Q: What does r²SCAN give for Nb₄Se₃S in P-6m2 (at a pressure of 15 GPa)?
A: The V/N is 16.1 Å3/atom.